Computed values

Fe<sub>5</sub>Ge in P-3m1 by DFT (r2SCAN) => formation energy -0.05 eV/atom